First-principles data

Q: What does hybrid DFT (HSE06) give for a near-interface V_Ga at the Al$_2$O$_3$/In$_{0.5}$Ga$_{0.5}$As(001) interface, As-terminated (2.4 Å into the In0.5Ga0.5As from interface 2, the lower As-terminated (001) face of In0.5Ga0.5As against Al2O3, at a site bonded to 4 As) (remark: one site in one model; a metastable level; the defect moves or rebonds away from this site; not converged with the cell's size; this method missed its lab check)?
A: The transition level above valence band of In0.5Ga0.5As (0/-1) is 0.52 eV, the transition level below conduction band of In0.5Ga0.5As (0/-1) is 0.00 eV, the transition level above valence band of amorphous Al2O3 (0/-1) is 4.10 eV and the transition level below conduction band of amorphous Al2O3 (0/-1) is 1.33 eV.